Computed values

low-density amorphous InGaZnO4 (5.24 g/cm³), In atom (neighbours O at 2.00, 2.06, 2.07 and 2.14 Å; nearest metal Zn at 3.34 Å; 2.29 Å from the defect) at an O vacancy (charge +2; the missing O was bonded to 1 In, 1 Ga and 1 Zn; nearest metals Zn at 1.8 Å, In at 2.3 Å, Ga at 2.5 Å, Ga at 3.5 Å and In at 4.0 Å) | r²SCAN ΔSCF (remark: not checked against measurements; a learned potential made the glass; includes a lasting rearrangement of the glass; without the cell's charged background, about 0.2 eV higher per unit of positive charge) | In 3d binding energy relative to the average for indium in the defect-free film 0.38 eV
reaction Hf(NH2)CpCl3* → HfCp(NH)Cl3* + H* on Hf/N-terminated HfN(100) | harmonic transition-state theory on optB88-vdW//rev-vdW-DF2 (remark: the same calculation in rev-vdW-DF2 missed its lab check on barriers) | log10 kf(200 °C) in s⁻¹ 2.4 | log10 kf(300 °C) in s⁻¹ 4.1 | log10 kf(400 °C) in s⁻¹ 5.4 | log10 of the reverse rate constant in s⁻¹ at 300 °C, per site at unit coverages -4.5
thermal ALD of Ni2Si on Ni-terminated δ-Ni2Si(100) (axes b < a < c) from Ni(CH2CHCH2)2, then SiHCl3, then H2, doses: 10 Pa for 2 s then 100 Pa for 10 s then 100 Pa for 10 s, with 5 s purges | a mean-field microkinetic model on rev-vdW-DF2 (worse than guessing on published processes) (remark: this model missed its lab check; growth from the precursor alone may be false; the precursor already loosens a ligand as it lands; the model has no sink for the precursor's carbon, so any that stays limits growth; unlimited, CVD-like growth from an endless supply of gas, off the film's composition, with solid C favoured) | net Ni deposition per ALD cycle at 300 °C 570 atoms/nm²
amorphous In-Zn-O with In:Zn = 2:1, H atom (neighbours In at 1.77 Å (which has 4 O), In at 2.40 Å (5 O); nearest O at 2.75 and 2.79 Å) at an O vacancy holding one H (charge -1; as H on metal; the missing O was bonded to 3 In and 1 Zn; nearest metals In at 1.8 Å, In at 2.3 Å, Zn at 2.7 Å, In at 3.7 Å and In at 3.8 Å) | DFT (r2SCAN) (remark: such values missed their lab check, which had only other elements; a learned potential made the glass; it may ionize in a larger cell; metals trap two of the electrons, and in HSE06 such forms are almost never as stable as charge +1) | quadrupolar coupling C_Q(²H) 0.049 MHz | EFG tensor asymmetry 0.24
substoichiometric polar Pca2_1 HfO2 with uncompensated oxygen vacancies occupying 3.12% of the O sublattice, film normal (001), +2% biaxial strain, Hf32O62 supercell, collective polarization reversal by polar-spacer layer role swap | DFT-PBEsol (remark: the same calculation in r2SCAN+rVV10 missed its lab check; real films switch at far lower fields) | Ec (intrinsic, max. path slope, forward) 31.1 MV/cm | Ec,int from the path's maximum slope, backward direction 34.5 MV/cm
C2/m β-Ga2O3 with 4.17% V-for-Ga substitution (1.6×10²¹ dopants per cm³), charge-neutral periodic doping, site bonded to 6 oxygen atoms, cell fixed to the undoped r2SCAN lattice, dopant site symmetry m, no spin-orbit interaction | LAK on r²SCAN geometries (remark: not checked against measurements) | calculated intrinsic band gap of the host material 3.243 eV
hydroxylated (-111) facet of m-HfO2 bearing 2.3 terminal and 2.3 bridging OH groups plus 2.3 adsorbed H2O per nm², surface O atom (bonded to O and 3 Hf; 2.4 Å below the adsorbate-free surface's top heavy atom; one of 2 alike) beside reacted F2 (split into 2 × F (on Hf)), adsorption density 0.76 nm⁻² | r²SCAN on r²SCAN+rVV10 geometries (remark: other products may be lower; less sure, as electrons probably drifted into a level that the hole pulls down) | Bader charge on O in the core-hole state, including the charge of the hole -0.43 e
amorphous In-Ga-O with In:Ga = 1:2, O atom (neighbours Ga at 1.86 Å (which has 4 O), Ga at 1.95 Å (5 O), In at 2.13 Å (6 O)), non-defective cell, melt-quench realization 3, spectrum broadened by 1 eV, photon energies calibrated using the experimental ZnO peak | LAK with a full core hole on r²SCAN geometries (remark: such values missed their lab check; a learned potential made the glass) | X-ray absorption peak energy Ep (O K edge, 5th of 5 peaks) 546.5 eV
carbon [No. 227], beryllium on a lattice site adjacent to germanium on a lattice site, ground-state structure at each charge state q | hybrid DFT (HSE06) | relaxation volume ΔV_rel of the -1 charge state, Fermi energy at the valence band edge 13.1 Å³ | relaxation volume in charge state -1 with the Fermi level at the conduction band minimum 12.2 Å³ | sensitivity of the defect formation energy to biaxial tensile strain in the (001) plane, charge state -1, electron chemical potential at the VBM -674 meV/% | strain derivative of the defect formation energy for uniaxial stress along [110] (tensile strain positive), charge state -1, EF at the VBM, minimum over defect orientations -404 meV/% | upper limit over orientations of the formation energy vs. tensile strain slope, uniaxial stress along [110], charge -1, Fermi energy at the valence band edge -264 meV/%
the gas-phase dissociation MnCp(CO)(CNMe) → MnCp(CNMe) + CO, CNMe: methyl isocyanide | r²SCAN-D4//ωB97X-D3(BJ) (remark: not checked against measurements; a ground state's spin is unsure) | 0 K bond dissociation energy 1.50 eV
Pb2ZrTiO6 [R3m], Au on Zr's site | DFT (r2SCAN) | shortest Au–O bond length, q = +1 1.98 Å | off-center distance of the Au dopant, charge state +1 0.24 Å | shortest Au–O bond length, q = -2 1.97 Å | off-center distance of the Au dopant, charge state -2 1.03 Å | shortest Au–O bond length, q = -3 1.97 Å | off-center distance of the Au dopant, charge state -3 1.13 Å
(Mg, Ta) co-doped BaZrO3 perovskite (1 Mg and 2 Ta on Zr sites per 8 f.u.), lowest-energy configuration found, zero stress, space group P4/m, pseudocubic axes with a ≤ b ≤ c | DFT (LDA) (remark: the same calculation in PBEsol on the r2SCAN+rVV10 structure missed its lab check) | aa component of the electronic dielectric tensor 4.89 | high-frequency dielectric constant along b 4.89 | electronic (ion-clamped) permittivity along c 4.91
niobium monoarsenide [No. 109], unsupported 0.68-nm-thick nanosheet with (112) faces, made, non-symmetric slab, 6 layers of atoms, niobium-terminated upper face decorated with ordered chlorine adatoms at an areal density of 3.2 nm⁻² | RPBE on rescaled r²SCAN geometries (remark: functionals differ widely on its moments) | DOS at EF per conductor atom 0.481 states/(eV atom)
amorphous Ga-Zn-O with Ga:Zn = 1:1, O atom (bonded to 2 Ga and 1 Zn; 2.96 Å from the defect) at an O vacancy (charge 0; the missing O was bonded to 1 Ga and 3 Zn; nearest metals Zn at 1.6 Å, Ga at 1.6 Å, Zn at 1.8 Å, Ga at 3.0 Å and Zn at 3.0 Å) | LAK on r²SCAN geometries (remark: such values missed their lab check; a learned potential made the glass) | oxygen-17 quadrupolar coupling C_Q 5.90 MHz
magnesium and germanium co-doped zinc blende AlN, 8.33 at.% Mg and 8.33 at.% Ge on the cation sublattice, fully relaxed Al40Mg4Ge4N48 supercell, one special quasi-random structure | HSE06 on r²SCAN+rVV10 geometries (remark: this method missed its lab check) | calculated bandgap energy (counting any defect levels) 3.6 eV
bare Pt(111) surface, Si atom (in C5H16NSi2; bonded to N and 3 C) of reacted SiMe3(NHSiMe3) (split into C5H16NSi2 (on Pt) and CH3 (on Pt)), adsorption density 0.94 nm⁻² | PBEsol ΔSCF on r²SCAN+rVV10 geometries (remark: its lab check passed, but had no case like this; other products may be lower) | binding energy of the Si 2p3/2 photoemission line (zero at the Fermi level, calibrated using one measured line) 100.41 eV
Sn(NMe2)4 adsorbed on bare rutile TiO2(110), not dissociated, surface concentration 0.87E14 cm-2 | rev-vdW-DF2//r²SCAN+rVV10 (remark: not checked against measurements; depends on the slab's thickness; at best metastable, as a reacted form is lower in r2SCAN+rVV10) | Ead (negative values indicate attraction to the surface) -1.70 eV
diamond cubic Si [Fd-3m], In on Si's site next to interstitial Cr, net spin 4 μB at charge +1 and 5 μB at charge 0 | HISS | mass-weighted lattice relaxation ΔQ between the +1 and 0 charge states 1.68 amu^½ Å | largest atomic displacement between the +1 and 0 charge states 0.11 Å
magnesium replacing one silicon atom 2.3 Å beneath the tetragonal MoSi2(110) surface terminated by molybdenum and silicon | r²SCAN+rVV10 on rescaled rev-vdW-DF2 geometries (remark: the same calculation in rev-vdW-DF2 missed its lab check on pure metals) | substitution energy of Mg for Si relative to bulk Mg and bulk Si 1.62 eV | seg. energy (ref. like site at depth 4.5 Å, negative favors this site) 0.07 eV
gaseous YBr2, name: yttrium dibromide | G0W0@ωB97X-D3(BJ)//ωB97X-D3(BJ) (remark: not checked against measurements) | IE of occupied level 7, numbered from the top with degenerate levels merged 33.7 eV | IE of occupied level 8, numbered from the top with degenerate levels merged 34.1 eV
w-aluminium nitride, silicon on the aluminum site adjacent to titanium on the aluminum site, charge 0, spin 1, about C1 symmetry, nucleus: N with 3 Al at 1.84 to 1.85 Å and 1 Ti at 2.18 Å, 2.18 Å from the atom with the most spin | PBEsol on HSE06 geometries | a_iso(¹⁴N) -2.53 MHz | dipolar hyperfine coupling T of ¹⁴N (A∥ = A_iso + 2T) 0.30 MHz | e²Qq/h (¹⁴N) -0.12 MHz | spin-up minus spin-down electron count in the atom's Voronoi cell 0.044 electrons
model 2 of an amorphous SiO2 film on amorphous InGaZnO4, Zn atom (bonded to 4 O at 1.93 to 2.12 Å; 1.9 Å from the defect's centre; 2.1 Å into the amorphous InGaZnO4 from the interface) at N on O's site with added H (charge +5; spin moment 1 μB; 0.9 Å into the amorphous InGaZnO4 from the interface) in a stack | hybrid DFT (HSE06) (remark: one small model of the interface; includes a wider rearrangement of the stack; an unsure alignment; atoms move off their sites) | Zn IAO charge (ground state) 1.52 e
near-interface oxygen vacancy in the Al2O3/As-terminated GaAs(001) stack, 4.0 Å into the amorphous Al2O3 from interface 1, the upper As-terminated (001) face of GaAs against Al2O3, at a site bonded to 3 Al, Fermi level at the VBM of GaAs, against O2 molecules | DFT (r2SCAN) (remark: one site in one model; not converged with the cell's size; a lower structure may be missing; not checked against measurements) | defect formation energy in charge state +2 5.48 eV
initially bare MgO(100), with O replaced by 2 F at 11.4 per nm², recoil ejection of MgF from the surface, outward-normal kick to the whole MgF group incl. shared ligands, 4 Mg-F and 1 F-Mg bonds to the surface, Mg 0.45 Å below the highest atom, 1.41 nm² cell, 0 K, single trajectory at 13.8 eV recoil | r²SCAN molecular dynamics | largest slab-atom displacement at the moment the ejected MgF comes clear 0.83 Å
hafnium zirconate [No. 7], aluminum on the zirconium site adjacent to nitrogen on the oxygen site, polar orthorhombic phase, Hf and Zr in alternate (001) planes, charge +3, spin 1/2, on the O site with 1 Hf and 2 Zr at a mean 2.11 Å, about C1 symmetry, nucleus: O with 1 N at 1.32 Å, 1 Zr at 2.17 Å and 1 Hf at 2.51 Å, 1.32 Å from the atom with the most spin | r²SCAN on HSE06 geometries | ¹⁷O quadrupolar coupling constant CQ -11.5 MHz | spin-up minus spin-down electron count in the atom's Voronoi cell 0.223 electrons
bare Mo(110), band of the C-C stretch of CH bonded to two C and Ru (mixed with the bend of CH bonded to two C and Ru; the higher in wavenumber of 2 such; 2 modes per cell) at the reacting site after the step RuCp2 → Ru(C5H5)* + C5H5*, 1.1 nm² cell | rev-vdW-DF2 (remark: the product may have lower forms) | average length of the bonds undergoing the stretching vibration 1.429 Å
N(CH3)3* → CH3N(CH2)CH3* + H* over the clean Al-terminated D023-ZrAl3(110) surface | harmonic transition-state theory on optB88-vdW//rev-vdW-DF2 (remark: the same calculation in rev-vdW-DF2 missed its lab check on barriers) | log10 kf(200 °C) in s⁻¹ -1.6 | log10 kf(300 °C) in s⁻¹ 0.9 | log10 kf(400 °C) in s⁻¹ 2.7 | log10 of the reverse rate constant in s⁻¹ at 300 °C, per site at unit coverages -1.5 | common logarithm of the reaction probability per molecule striking the surface from the gas at 300 °C -6.0
wurtzite zinc monoxide, copper on the zinc site adjacent to nitrogen on the oxygen site, charge -1, spin 1/2, about C3v symmetry, nucleus: Cu with 1 N at 1.87 Å and 3 O at 2.04 Å, part of the defect and with the most spin | PBEsol on HSE06 geometries (remark: transition-metal guests' couplings missed their lab check; the orbital term is left out, and may be large) | axial hyperfine parameter b of copper-63 (A∥ = a_iso + 2b) 201 MHz
interstitial Mo inside the layer in free-standing monolayer MoSi2N4 | hybrid DFT (HSE06) (remark: the same atoms are lower as another defect; not checked against measurements) | binding energy of the free neutral atom to the sheet (positive if bound) -3.19 eV
a-InGaZnO (In:Ga:Zn = 1:4:1), O atom (bonded to 1 In and 2 Ga; 3.21 Å from the defect) at interstitial H (charge -1; as a hydroxyl; nearest metals Ga at 2.4 Å, Zn at 2.5 Å, Ga at 2.8 Å, In at 2.8 Å and Zn at 3.0 Å) | HSE06 on r²SCAN geometries (remark: such values missed their lab check; a learned potential made the glass; metals trap two of the electrons, and in HSE06 such forms are almost never as stable as charge +1) | oxygen-17 quadrupolar coupling C_Q 5.35 MHz
alpha-Al2O3 [R-3c], Zr on Al's site next to interstitial H, charge -1, spin 1/2, about C1 symmetry, nucleus: Al with 6 O at 1.83 to 1.98 Å, 3.66 Å from the atom with the most spin | r²SCAN on HSE06 geometries | e²qQ/h of ²⁷Al -3.06 MHz | spin-up minus spin-down electron count in the atom's Voronoi cell 0.002 electrons
anatase TiO2:Sn (I41/amd) with Sn_Ti on 6.25% of Ti sites, 1.8×10²¹ cm⁻³, periodic dopants in the neutral charge state, lattice vectors of the r2SCAN-relaxed undoped host, spin-orbit effects omitted | DFT (r2SCAN) (remark: not checked against measurements) | dopant scattering strength for electrons 0.12 eV from the band edge at scattering vector 0.66 Å⁻¹, as rms matrix element times cell volume 55 eV Å³